Computed values

K2NaBr3 (space group Immm)
functional: vdW-DF
ΔE_f: -2.2 eV atom⁻¹

orthorhombic ZrMoSi (space group Fmmm)
functional: r2SCAN+SOC
ΔE_f: -0.5 eV atom⁻¹

rhombohedral ordered CdS0.375Se0.625 (space group R3m)
functional: GGA-PBEsol
ΔE_f: -0.6 eV atom⁻¹

rhombohedral TaNS (space group R-3m)
functional: LDA
remark: doubtful: it includes the strain energy of another functional's geometry
ΔE_f: -1.3 eV atom⁻¹

tetragonal Sc2Au4ZnGa (space group P4/mmm)
functional: WC
remark: doubtful: it includes the strain energy of another functional's geometry
ΔE_f: -0.7 eV atom⁻¹

triclinic Bi4O7 (space group P-1)
functional: LDA
ΔE_f: -1.5 eV atom⁻¹

tetragonal MgNb2Ir3 (space group P4/mmm)
functional: r²SCAN
ΔE_f: -0.5 eV atom⁻¹

LuCuSe2 (space group Pnma)
functional: r²SCAN
ΔE_f: -1.4 eV atom⁻¹

Ti3WAl4 (space group C2)
functional: LDA
remark: doubtful: it includes the strain energy of another functional's geometry
ΔE_f: -0.2 eV atom⁻¹

orthorhombic La2CdPbO4Br2 (space group Amm2)
functional: GGA-PBEsol
ΔE_f: -2.2 eV atom⁻¹

orthorhombic In3AlP3As (space group Pmm2)
functional: revTPSS
remark: doubtful: it includes the strain energy of another functional's geometry
ΔE_f: -0.2 eV atom⁻¹

trigonal TaV3Ge2C2 (space group P3m1)
functional: r²SCAN
ΔE_f: -0.5 eV atom⁻¹